Simulation summary

Q: What does v2-sregTM give for Rh8CoNi (space group P2/m)?
A: The DOS within ~0.4 eV of EF is 1.301 states/eV per atom, the spin polarisation in the vicinity of the Fermi level is -6.36 % and the highest spin moment of any atom is 1.882 μ_B.

Task: estimate the GFN1-xTB (tight binding) result for B2NAs (space group P-4m2) (-0.8% uniaxial strain along [001]).
Answer: calculated band gap 2.0 eV